DFT results

With r2SCAN, we obtain for a dilute Re solute in Ru5Si3 (Pbam) a Re solution enthalpy of -0.66 eV, a solution energy of Re referenced to its chemical potential at saturation of -0.29 eV and a relaxation volume of the Re solute of 4.1 Å³.